DFT results

lanthanum zirconium nitride (LaZr3N5) [#8]
functional: r2SCAN
formation energy per atom: -1.70 eV atom⁻¹

MgSe4Y2 spinel
functional: r2SCAN
formation energy per atom: -1.99 eV atom⁻¹